DFT results

[r2SCAN + Boltzmann transport] fcc Rh(111) with an ordered adlayer of one H atom per primitive surface cell, primitive surface cell (remark: this method missed its lab check; the layer's order was imposed; the layer has no moiré or disorder to scatter from): diffuse scattering fraction 1 - p (0 for specular scattering) = 0.571, (ρ_film − ρ0)·t/2 for a thick film with two identical surfaces = 2.96 μΩ cm nm
[PBEsol + Boltzmann transport] Al-terminated RuAl(111) surface, CsCl structure type, atomically flat and clean, (1×1) slab (remark: the same calculation in r2SCAN missed its lab check on pure metals): diffuse scattering fraction 1 - p (0 for specular scattering) = 0.688, (ρ_film − ρ0)·t/2 for a thick film with two identical surfaces = 7.90 μΩ cm nm, complement of the specularity parameter, 1 - p, before structural relaxation (0 for specular scattering) = 0.661, surface-scattering contribution to the resistivity–thickness product per surface, thick-film limit, for fully diffuse scattering (p = 0) = 11.49 μΩ cm nm
[PBEsol+SOC + Boltzmann transport] bcc W(110) roughened by a half-monolayer strip of its own atoms between two straight steps, step spacing ≈ 12.9 Å, surface cell area 71 Å² (remark: the same calculation in r2SCAN missed its lab check): diffuse scattering fraction 1 - p (0 for specular scattering) = 0.535, Δρ·d per surface, thick-film limit, averaged over current directions = 8.43 μΩ cm nm, product of film thickness and extra resistivity from each surface of a thick film, in the [1-1-1] direction along the step edges = 5.90 μΩ cm nm, single-surface contribution to Δρ·d in a thick film with [1-12] current transverse to the steps = 10.90 μΩ cm nm
[PBEsol + Boltzmann transport] bcc Mo(100) roughened by a two-layer-high mound of about one monolayer of its own atoms, 159 Å² surface cell (remark: the same calculation in r2SCAN missed its lab check; the bare face reconstructs in this cell): diffuse scattering fraction 1 - p (0 for specular scattering) = 0.887, (ρ_film − ρ0)·t/2 for a thick film with two identical surfaces = 10.87 μΩ cm nm
[PBEsol + Boltzmann transport] clean, flat fcc Ir(211) surface, (1×1) slab (remark: the same calculation in r2SCAN missed its lab check): diffuse scattering fraction 1 - p (0 for specular scattering) = 0.670, Δρ·d per surface, thick-film limit, averaged over current directions = 4.52 μΩ cm nm, excess resistivity × film thickness per surface, thick-film limit, for current flow along [01-1] = 3.61 μΩ cm nm, excess resistivity × film thickness per surface, thick-film limit, for current flow along [1-1-1] = 5.43 μΩ cm nm, complement of the specularity parameter, 1 - p, before structural relaxation (0 for specular scattering) = 0.681, surface-scattering contribution to the resistivity–thickness product per surface, thick-film limit, for fully diffuse scattering (p = 0) = 6.75 μΩ cm nm
[LAK + Boltzmann transport] N adatom on fcc Cu(100), one per surface cell, A = 102 Å² per surface cell (remark: the same calculation in r2SCAN missed its lab check): diffuse scattering fraction 1 - p (0 for specular scattering) = 0.608, (ρ_film − ρ0)·t/2 for a thick film with two identical surfaces = 6.94 μΩ cm nm, diffuse surface scattering cross section per defect = 61.5 Å², surface-defect resistivity increase times thickness, referred to the clean surface, per 1 nm⁻² of defects = 7.01 μΩ cm nm
[PBEsol + Boltzmann transport] hexagonal close-packed Ru(11-20) with randomly deposited, annealed H at an areal density of 7.5 atoms/nm², arithmetic mean, n = 2 samples, simulation cell 80 Å² in area (remark: the same calculation in r2SCAN missed its lab check): diffuse scattering fraction 1 - p (0 for specular scattering) = 0.727, Δρ·d per surface, thick-film limit, averaged over current directions = 5.63 μΩ cm nm, excess resistivity × film thickness per surface, thick-film limit, for current flow along [0001] = 3.00 μΩ cm nm, excess resistivity × film thickness per surface, thick-film limit, for current flow along [1-100] = 8.26 μΩ cm nm
[PBEsol + Boltzmann transport] Al-terminated CsCl-type NiAl(111) roughened by a half-monolayer strip of its own atoms between two straight steps, step spacing ≈ 14.0 Å, surface cell area 114 Å² (remark: the same calculation in r2SCAN missed its lab check on pure metals): diffuse scattering fraction 1 - p (0 for specular scattering) = 0.769, Δρ·d per surface, thick-film limit, averaged over current directions = 12.03 μΩ cm nm, product of film thickness and extra resistivity from each surface of a thick film, in the [10-1] direction along the step edges = 9.93 μΩ cm nm, single-surface contribution to Δρ·d in a thick film with [1-21] current transverse to the steps = 14.15 μΩ cm nm